Calculated properties

[r²SCAN] Ta2NiRh2 in Cmc21: average volume per atom = 15.0 Å^3/atom